Simulation summary

Calculations on the decomposition of surface-bound NH3 to surface-bound NH2 and H on Ir(111) with 1.9 coadsorbed CH2CHCH2 per nm² (1.03 nm² cell) with harmonic transition-state theory on rev-vdW-DF2 (remark: this method missed its lab check on clean surfaces' barriers) yield a log10 of the forward rate constant in s⁻¹ (200 °C) of 2.0, a log10 of the forward rate constant in s⁻¹ (300 °C) of 3.9, a log10 of the forward rate constant in s⁻¹ (400 °C) of 5.2 and a log10 of the backward rate constant in s⁻¹ (300 °C, per site at unit coverages) of 5.8.
Calculations on NH3* → NH2* + H* on Rh(111) precovered with 11.9 O/nm² (1.01 nm² cell) with harmonic transition-state theory on rev-vdW-DF2 (remark: this method missed its lab check on clean surfaces' barriers) yield a log10 of the forward rate constant in s⁻¹ (200 °C) of -6.9, a log10 of the forward rate constant in s⁻¹ (300 °C) of -3.3, a log10 of the forward rate constant in s⁻¹ (400 °C) of -0.8, a log10 of the backward rate constant in s⁻¹ (300 °C, per site at unit coverages) of 9.2 and a log10 of the reaction probability per collision from the gas (300 °C, if the layer doesn't block it) of -7.8.
With harmonic transition-state theory on rev-vdW-DF2, we obtain for the reaction Ru(CH2CHCHCH2)(PhEt)* + O* → Ru(CH2CHCHCH)(PhEt)* + OH* on Ru(10-11) (PhEt: ethylbenzene) (remark: this method missed its lab check on barriers; an adsorbate's ring lies on the surface, and has nearly left its metal) a log10 of the forward rate constant in s⁻¹ (200 °C, per site at unit coverages) of -1.9, a log10 of the forward rate constant in s⁻¹ (300 °C, per site at unit coverages) of 0.7 and a log10 of the forward rate constant in s⁻¹ (400 °C, per site at unit coverages) of 2.6.
Calculations on SiClF2* dissociation to SiClF* + F* on the CoSi2(110) surface exposing both Co and Si with harmonic transition-state theory on RPBE//rev-vdW-DF2 yield a log10 of the forward rate constant in s⁻¹ (200 °C) of 7.7, a log10 of the forward rate constant in s⁻¹ (300 °C) of 8.6, a log10 of the forward rate constant in s⁻¹ (400 °C) of 9.2 and a log10 of the backward rate constant in s⁻¹ (300 °C, per site at unit coverages) of 10.9.
With harmonic transition-state theory on r2SCAN+rVV10//rev-vdW-DF2, we obtain for SiCl3OC(CH3)(CHC(CH3)(O))* → SiCl2OC(CH3)(CHC(CH3)(O))* + Cl* on Ni/Si-terminated NiSi(010) (axes b < a < c) (remark: the same calculation in rev-vdW-DF2 missed its lab check on barriers; a lower, chelated state may have been missed) a log10 of the forward rate constant in s⁻¹ (200 °C) of 4.6, a log10 of the forward rate constant in s⁻¹ (300 °C) of 6.0 and a log10 of the forward rate constant in s⁻¹ (400 °C) of 7.1.
Calculations on the reaction Cu(C2H5)* → Cu* + C2H5* on Al/Cu-terminated η2-CuAl(001) (axes b < c < a) with harmonic transition-state theory on r2SCAN+rVV10//rev-vdW-DF2 (remark: the same calculation in rev-vdW-DF2 missed its lab check on barriers) yield a log10 of the forward rate constant in s⁻¹ (200 °C) of 4.6, a log10 of the forward rate constant in s⁻¹ (300 °C) of 6.0, a log10 of the forward rate constant in s⁻¹ (400 °C) of 7.0 and a log10 of the backward rate constant in s⁻¹ (300 °C, per site at unit coverages) of 8.4.
With harmonic transition-state theory on RPBE//rev-vdW-DF2, we obtain for the reaction cyclo[CH(SiCl3)CHCHCHCH]* → (Cp)* + SiCl3* on Si/Ti-terminated Ti5Si3(0001) (remark: the program warned about an electronic state; only an estimate, as no saddle converged; further bonds break past the saddle) a log10 of the forward rate constant in s⁻¹ (200 °C) of 6.2, a log10 of the forward rate constant in s⁻¹ (300 °C) of 7.5, a log10 of the forward rate constant in s⁻¹ (400 °C) of 8.4, a log10 of the backward rate constant in s⁻¹ (300 °C, per site at unit coverages) of -10.6 and a log10 of the reaction probability per collision from the gas (300 °C) of -6.7.
Calculations on the reaction AlH3(N(CH3)3)* → AlH2(N(CH3)3)* + H* on Mo(110) precovered with 2.3 (Cp) per nm² (1.75 nm² cell) with harmonic transition-state theory on RPBE//rev-vdW-DF2 (remark: it may split as it lands; may be too fast, as any rise to the separated fragments isn't counted) yield a log10 of the forward rate constant in s⁻¹ (200 °C) of 12.1, a log10 of the forward rate constant in s⁻¹ (300 °C) of 12.3 and a log10 of the forward rate constant in s⁻¹ (400 °C) of 12.5.
With harmonic transition-state theory on r2SCAN+rVV10//rev-vdW-DF2, we obtain for the Co(CO)3(NO)* → Co(CO)3* + NO* step on a mixed Co/Si-terminated CoSi(100) slab carrying 2.6 co-adsorbed N(CH3)2 per nm² (1.17 nm² cell) (remark: the same calculation in rev-vdW-DF2 missed its lab check on clean surfaces' barriers; a pose with a barely broken bond is lower; an adsorbed state may be short-lived; it may split as it lands; the layer rearranges into a higher form than its reference, and a lower one may exist; no saddle, as the path falls straight to the products; the slab's lower magnetic state isn't used; may be too fast, as any rise to the separated fragments isn't counted) a log10 of the forward rate constant in s⁻¹ (200 °C) of 13.0, a log10 of the forward rate constant in s⁻¹ (300 °C) of 13.1 and a log10 of the forward rate constant in s⁻¹ (400 °C) of 13.1.
Calculations on the reaction AlHCl2* → AlHCl* + Cl* on Al/Cu-terminated θ-CuAl2(101) with harmonic transition-state theory on rev-vdW-DF2 (remark: this method missed its lab check on barriers) yield a log10 of the forward rate constant in s⁻¹ (200 °C) of 12.0, a log10 of the forward rate constant in s⁻¹ (300 °C) of 12.2, a log10 of the forward rate constant in s⁻¹ (400 °C) of 12.4, a log10 of the backward rate constant in s⁻¹ (300 °C, per site at unit coverages) of 11.2 and a log10 of the reaction probability per collision from the gas (300 °C) of 0.0.
With harmonic transition-state theory on r2SCAN+rVV10//rev-vdW-DF2, we obtain for the reaction SiH3Cl* → SiH3* + Cl* on Si-terminated tetragonal MoSi2(112) precovered with 4.0 N(CH3)2 per nm² (1.24 nm² cell) (remark: the same calculation in rev-vdW-DF2 missed its lab check on clean surfaces' barriers; the barrier may be too low, as DFT didn't follow the whole path) a log10 of the forward rate constant in s⁻¹ (200 °C) of -4.2, a log10 of the forward rate constant in s⁻¹ (300 °C) of -1.3, a log10 of the forward rate constant in s⁻¹ (400 °C) of 0.7 and a log10 of the reaction probability per collision from the gas (300 °C, if the layer doesn't block it) of -14.0.
With harmonic transition-state theory on r2SCAN+rVV10//rev-vdW-DF2, we obtain for HfI2* + H* → HfI* + HI* on HfN(100) (Hf/N termination) (remark: the same calculation in rev-vdW-DF2 missed its lab check on barriers; freeing the products takes more than this barrier; a reactant or product has no intact minimum) a log10 of the forward rate constant in s⁻¹ (200 °C, per site at unit coverages) of -21.5, a log10 of the forward rate constant in s⁻¹ (300 °C, per site at unit coverages) of -15.4 and a log10 of the forward rate constant in s⁻¹ (400 °C, per site at unit coverages) of -11.2.
Calculations on the dissociation of adsorbed SiF3N(CH3)2 into adsorbed N(CH3)2 and SiF3 on the Si-terminated Mo5Si3(110) surface with harmonic transition-state theory on RPBE//rev-vdW-DF2 (remark: DFT didn't follow the whole path; the reactant is unbound in this method, so this means little) yield a log10 of the forward rate constant in s⁻¹ (200 °C) of 4.3, a log10 of the forward rate constant in s⁻¹ (300 °C) of 5.4 and a log10 of the forward rate constant in s⁻¹ (400 °C) of 6.2.
With harmonic transition-state theory on RPBE//rev-vdW-DF2, we obtain for the reaction Ni(tmeda)Cl2* → Ni(CH3N(CH3)CH2CHN(CH3)CH3)Cl2* + H* on Ni(111) (tmeda: tetramethylethylenediamine) (remark: may be bound too weakly, as this method favours another spin; the barrier may be far too high, as the path may not begin at the reactant's lowest pose; it probably has a faster way to split; only an estimate, as no saddle converged) a log10 of the forward rate constant in s⁻¹ (200 °C) of -8.4, a log10 of the forward rate constant in s⁻¹ (300 °C) of -4.8, a log10 of the forward rate constant in s⁻¹ (400 °C) of -2.2, a log10 of the backward rate constant in s⁻¹ (300 °C, per site at unit coverages) of -5.2 and a log10 of the reaction probability per collision from the gas (300 °C) of -20.1.
With harmonic transition-state theory on rev-vdW-DF2, we obtain for SiH3N(CH3)2* dissociation to SiH2N(CH3)2* + H* on the (111) face of Si-terminated NiSi2 carrying 7.8 CO per nm² (1.15 nm² cell) (remark: this method missed its lab check on clean surfaces' barriers; the surface itself rearranges; an adsorbed state may be short-lived; the layer has a lower arrangement that the search missed; the layer is metastable; may be too fast, as any rise to the separated fragments isn't counted) a log10 of the forward rate constant in s⁻¹ (200 °C) of 4.2, a log10 of the forward rate constant in s⁻¹ (300 °C) of 5.7 and a log10 of the forward rate constant in s⁻¹ (400 °C) of 6.8.
Calculations on the reaction CH3CHOH* → CH3CHO* + H* on Pt(111) with harmonic transition-state theory on r2SCAN+rVV10//rev-vdW-DF2 (remark: the same calculation in rev-vdW-DF2 missed its lab check on barriers) yield a log10 of the forward rate constant in s⁻¹ (200 °C) of 7.2, a log10 of the forward rate constant in s⁻¹ (300 °C) of 8.4, a log10 of the forward rate constant in s⁻¹ (400 °C) of 9.3 and a log10 of the backward rate constant in s⁻¹ (300 °C, per site at unit coverages) of 9.4.
Calculations on the surface reaction SiCH3* + H* → CH4* + Si* at the Si-terminated HfSi(210) facet (axis convention b < c < a) with harmonic transition-state theory on optB88-vdW//rev-vdW-DF2 (remark: the same calculation in rev-vdW-DF2 missed its lab check on barriers; a lower path, on which other bonds change too, may exist) yield a log10 of the forward rate constant in s⁻¹ (200 °C, per site at unit coverages) of -7.7, a log10 of the forward rate constant in s⁻¹ (300 °C, per site at unit coverages) of -4.1, a log10 of the forward rate constant in s⁻¹ (400 °C, per site at unit coverages) of -1.5 and a log10 of the backward rate constant in s⁻¹ (300 °C, per site at unit coverages) of -7.2.
With harmonic transition-state theory on rev-vdW-DF2, we obtain for the elementary step CH3OH* → CH3* + OH* on the Al-terminated D0₂₃-ZrAl3(110) slab (remark: this method missed its lab check on barriers; a lower path, on which other bonds change too, may exist) a log10 of the forward rate constant in s⁻¹ (200 °C) of 0.7, a log10 of the forward rate constant in s⁻¹ (300 °C) of 2.9, a log10 of the forward rate constant in s⁻¹ (400 °C) of 4.4, a log10 of the backward rate constant in s⁻¹ (300 °C, per site at unit coverages) of -13.8 and a log10 of the reaction probability per collision from the gas (300 °C) of -6.8.